First-principles data

We ran a search for surface states (r²SCAN+rVV10) on AgBeAlTe3 (Cc) and found that its calculated Eg(surface, semilocal) is 2.06 eV.
When Ca7MgCd2O10 (Cm, #8) is calculated with a search for surface states (r²SCAN) (remark: may differ on a face or cut of like energy), the calculated Eg(surface, semilocal) is 2.92 eV.
When Mg7Zn3O10 (Pmmn) is calculated with a search for surface states (r²SCAN) (remark: may differ on a face or cut of like energy), the calculated Eg(surface, semilocal) is 3.05 eV.
When Cu2MgSiSe4 (I-42m, #121) is calculated with a search for surface states (r²SCAN+rVV10), the calculated Eg(surface, semilocal) is 1.26 eV.
When GaAlAs2 (P63mc) is calculated with a search for surface states (r²SCAN) (remark: may differ on a face or cut of like energy), the calculated Eg(surface, semilocal) is 1.25 eV.
When chalcopyrite BeGeN2 is calculated with a search for surface states (r²SCAN) (remark: may differ on a face or cut of like energy), the calculated Eg(surface, semilocal) is 2.48 eV.
We ran a search for surface states (r²SCAN) on GaAlN2 (Pmc2_1, #26) and found that its calculated Eg(surface, semilocal) is 2.81 eV.
When CdZnBe2Te4 (Pmn2_1, #31) is calculated with a search for surface states (r²SCAN+rVV10) (remark: may differ on a face or cut of like energy), the calculated Eg(surface, semilocal) is 1.97 eV.
We ran a search for surface states (r²SCAN+rVV10) on MgCdBe2Te4 (Pc, #7) (remark: may differ on a face or cut of like energy) and found that its calculated Eg(surface, semilocal) is 2.28 eV.
We ran a search for surface states (r²SCAN+rVV10) on Ag2CdGeTeSe3 (Cm, #8) (remark: may differ on a face or cut of like energy; a learned potential puts a cut that couldn't be used 0.07 J/m² lower; a narrow gap among heavy atoms, without spin-orbit coupling) and found that its calculated Eg(surface, semilocal) is 0.18 eV.
We ran a search for surface states (r²SCAN+rVV10) on HgCdAl4Te8 (C2, #5) and found that its calculated Eg(surface, semilocal) is 1.25 eV.
We ran a search for surface states (r²SCAN) on MgO (Fm-3m) and found that its calculated Eg(surface, semilocal) is 4.35 eV.
We ran a search for surface states (r²SCAN+rVV10) on ZnBe3Se4 (Amm2, #38) (remark: may differ on a face or cut of like energy) and found that its calculated Eg(surface, semilocal) is 2.57 eV.
We ran a search for surface states (r²SCAN) on CdIn2GeN4 (I-42m) (remark: may differ on a face or cut of like energy) and found that its calculated Eg(surface, semilocal) is 0.32 eV.
We ran a search for surface states (r²SCAN+rVV10) on Tl4In3AlS8 (P63/mmc) (remark: a narrow gap among heavy atoms, without spin-orbit coupling) and found that its calculated Eg(surface, semilocal) is 0.53 eV.
We ran a search for surface states (r²SCAN) on TmAgSe2 (P-421m) (remark: may differ on a face or cut of like energy; 4f levels left out) and found that its calculated Eg(surface, semilocal) is 1.40 eV.
When Mg2Be6Te3Se5 (P1, #1) is calculated with a search for surface states (r²SCAN+rVV10) (remark: may differ on a face or cut of like energy), the calculated Eg(surface, semilocal) is 2.87 eV.
When Be7AlAsTe7 (Pmm2, #25) is calculated with a search for surface states (r²SCAN+rVV10), the calculated Eg(surface, semilocal) is 1.85 eV.
When BaMg3Ga2Ge2O10Cl2 (P-1, #2) is calculated with a search for surface states (r²SCAN) (remark: may differ on a face or cut of like energy), the calculated Eg(surface, semilocal) is 2.92 eV.